DFT results

The (100) surface of BaOsGa3 [Pm-3m] was studied in DFT (r2SCAN), where its surface energy equals 0.94 J/m2.
Within DFT (r2SCAN), the (103) surface of CdZnSi2As4 [I-4] (remark: may be polar) is found to have a surface energy of 0.79 J/m2.
The (110) surface of α-PbO2-type GeO2 [Pbcn, orthorhombic] was studied in DFT (r2SCAN), where its surface energy equals 1.44 J/m2.
The (11-2) surface of Ba8AlRh7F40 [P-1, triclinic] was studied in DFT (r2SCAN) (remark: may be polar), where its surface energy equals 0.68 J/m2.
Within DFT (r2SCAN), the (001) surface of Ti3Mn2Hg [P4/mmm] is found to have a surface energy of 1.38 J/m2.
The (100) surface of Zr3TaO [Pm-3m] was studied in DFT (r2SCAN), where its surface energy equals 1.79 J/m2.
Within DFT (r2SCAN), the (131) surface of Hf3SiN [Cmcm] is found to have a surface energy of 2.13 J/m2.
The (110) surface of Mg16S15Br [I-43m, cubic] was studied in DFT (r2SCAN), where its surface energy equals 0.59 J/m2.
The (31-1) surface of Fe5Al4Si [C2/m] was studied in DFT (r2SCAN), where its surface energy equals 1.63 J/m2.
Within DFT (r2SCAN), the (110) surface of In2SnTe [I-42d] is found to have a surface energy of 0.38 J/m2.
The (010) surface of Ca2Pt8P [Amm2] was studied in DFT (r2SCAN), where its surface energy equals 1.58 J/m2.
The (0001) surface of Hf2Al4C5 [R-3m] was studied in DFT (r2SCAN), where its surface energy equals 1.17 J/m2.
The (112) surface of Ta3Mo4 [I4/mmm, tetragonal] was studied in DFT (r2SCAN), where its surface energy equals 3.15 J/m2.
The (210) surface of ScC [Pnma, orthorhombic] was studied in DFT-PBEsol, where its surface energy equals 1.71 J/m2.
The (331) surface of L21 Ru2FeSi was studied in r2SCAN+rVV10, where its surface energy equals 3.12 J/m2.
The (011) surface of Ru5CuAl6 [Immm, orthorhombic] was studied in RPBE, where its surface energy equals 2.18 J/m2.